First-principles data

DFT (r2SCAN) run on Ga2AlPAs2 (space group P3m1), -1.5% biaxial strain in the (11-20) plane finished: lowest zone-centre optic mode frequency (negative when imaginary) = 58.78 cm⁻¹, relative permittivity εr (electronic contribution, averaged over directions) = 9.607, long-wavelength refractive index n∞ averaged over polarisation directions = 3.099
DFT (PBEsol) run on ScGaN2 (space group R-3m), +3% uniaxial strain along [11-20], other dimensions held finished: electron band mass = 0.50 mₑ
LAK run on Si3C2Ge (space group P3m1) (remark: doubtful: it includes the strain energy of another functional's geometry) finished: formation energy from the elements = 0.25 eV/atom
DFT (r2SCAN) run on Cs2Pb2Cl3Br3 (space group Cm) finished: V/N = 38.9 Å³ per atom
DFT (PBE) run on LuCoMnO4 (space group R3m), -4.5% biaxial strain in the (0001) plane, other dimensions held (remark: doubtful) finished: spin polarisation in the vicinity of the Fermi level = -65.06 %, strain energy per atom = 60.05 meV atom⁻¹
DFT (PBE) run on Co2Si-type Ni2Ge, +1.5% biaxial strain in the (010) plane finished: density of states within about 0.4 eV of the Fermi energy = 0.490 states/eV per atom, strain energy per atom = 2.991 meV atom⁻¹, mean in-plane stress σ∥ (positive = tensile) = 2.726 GPa
DFT (PBEsol) run on Ti4Si3Ge (space group Pmmm) finished: formation energy from the elements = -0.59 eV/atom
DFT (PBEsol) run on Ge3Sn3N8 (space group R-3m) finished: bulk modulus B0 = 198 GPa